LuVO$_3$ perovskite(001), 5.1 Å thick layer by DFT-PBEsol => total magnetic moment per atom 0.4 μB per atom
Ti3AsSe3 in P63/m, (11-20) surface, 9.8 Å film by DFT (LDA) => density of states within about 0.2 eV of the Fermi energy 0.637 states/eV per atom
MnFe3 in P63/mmc by PBEsol+DMFT => largest lasting magnetic moment of any d shell in the paramagnetic regime 3.260 Bohr magnetons, largest unscreened (instantaneous) d-shell local moment 3.510 Bohr magnetons
ZrMo$_2$Se$_4$Te$_2$, neutral Mo vacancy (VMo) (next to 5 Se and 1 Te) in a sheet, 27-atom supercell by DFT-HSE06 => density of states within about 0.4 eV of the Fermi energy 0.326 states/eV per atom
Y$_4$Zn$_3$Ga in R$\bar{3}$m, no. 166 by DFT (LDA) (remark: doubtful: it includes the strain energy of another functional's geometry) => heat of formation -0.4 eV per atom
MgIn$_2$Ga$_2$(100) in P4/mbm, no. 127, 7.2 Å thick layer by BEEF-vdW (remark: doubtful) => density of states within about 0.2 eV of the Fermi energy 0.380 states/eV per atom
Ti5GaSb2 in I4/mcm, neutral Ga vacancy, 32-atom cell, from the pure elements by DFT-HSE06 (remark: doubtful: it includes the strain energy of another functional's geometry) => ΔE$_f$ 3.6 eV
ordered W$_{0.1875}$Mo$_{0.8125}$ in Amm2, no. 38 by r2SCAN+SOC => density of states within about 0.4 eV of the Fermi energy 0.582 states/eV per atom
RbMnVBr$_6$ in P312, no. 149, neutral vanadium self-interstitial, 27-atom supercell by DFT-HSE06 => spin polarisation near the Fermi level 100 %, net μ$_{spin}$ per cell 26 Bohr magnetons, maximum site-projected spin moment 4.633 Bohr magnetons
HfSnPtSe$_6$, vanadium incorporated on the Sn sublattice in a sheet, 1-in-4 replacement by DFT-r2SCAN => net μ$_{spin}$ per cell 1 Bohr magnetons, maximum site-projected spin moment 1.265 Bohr magnetons
ScTlGeBr6 in P312 by SevenNet-l3i5 (machine-learned potential) => frequency of the lowest Γ-point optical mode (negative values denote imaginary frequencies) 20.63 cm^-1
Sc$_4$RhGa$_3$ in P4/mmm, no. 123 by DFT-PBEsol => density of states within about 0.2 eV of the Fermi energy 0.505 states/eV per atom, modulus of rigidity (Hill average) 39.39 GPa, Hill Young's modulus E$_H$ 104.1 GPa, elastic stiffness constant C$_{11}$ 121.4 GPa, elastic stiffness constant C$_{12}$ 91.62 GPa, elastic stiffness constant C$_{13}$ 83.39 GPa
BaPt2P3 in P21/c, Ir substituting for Pt (site 1 of 3), 1 in 8 by DFT-HSE06 => theoretical HOMO-LUMO gap 0.000 eV
LaSc$_2$O$_4$ in I4$_1$/amd, no. 141 by DFT-r2SCAN => length of lattice vector a 6.564 Å, unit-cell parameter c 9.294 Å
YScN$_2$ in Pmm2, no. 25, Sb incorporated on the N sublattice (SbN) (site 6 of 8), 1-in-16 replacement by DD-r2SCANH => theoretical maximum bandgap in the neighbourhood of the Fermi energy 0.621 eV, theoretical HOMO-LUMO gap 0.621 eV
B20 ruthenium monosilicide, Tc incorporated on the Ru sublattice (TcRu), 1-in-16 replacement by r2SCAN+D3(BJ) => substitution energy E$_{sub}$ 0.4 eV
Pt$_2$BiTe$_3$ in P$\bar{3}$m1, no. 164, neutral antisite Pt on the Te sublattice (PtTe), 36-atom supercell by DFT-r2SCAN => density of states within about 0.4 eV of the Fermi energy 0.384 states/eV per atom
CsPrS$_2$(11$\bar{2}$0) in R$\bar{3}$m, no. 166, 8.4 Å thick layer by PBEsol+SOC => total magnetic moment per atom 0.5 μB per atom
K$_2$NaInP$_2$ in C2/c, no. 15, C incorporated on the P sublattice (CP), 1-in-8 replacement by DFT-PBEsol => length of lattice vector a 9.241 Å, b-axis length 14.78 Å, unit-cell parameter c 6.530 Å, average of the 4 shortest interatomic distances from the doping site 2.468 Å, lattice volume change on a per-atom basis -1.941 %
Ir$_2$ZnAl in Fm$\bar{3}$m, no. 225 by optB88-vdW => density of states within about 0.2 eV of the Fermi energy 0.253 states/eV per atom, average Fermi velocity 9.586 10⁵ m/s
Hf$_3$CoGe$_2$ in Pnma, no. 62 by DFT-r2SCAN => heat of formation -0.6 eV per atom
Ga$_2$AlAsSe$_3$ in Cm, no. 8 by PET-OMAD-S (machine-learned potential) => frequency of the lowest Γ-point optical mode (negative values denote imaginary frequencies) 40.70 cm^-1
GeBi$_4$Se$_7$ in P$\bar{3}$m1, no. 164, Sn incorporated on the Bi sublattice (SnBi) (site 2 of 2), 1-in-12 replacement by rev-vdW-DF2 => substitution energy E$_{sub}$ 0.2 eV
Cs$_2$MoOF$_5$, slab model of the (100) surface, ≈10-Å-thick layer, film plane {110} in the underlying cubic frame, outermost F exchanged for Cl by vdW-DF-cx => VBM depth below vacuum 5.0 eV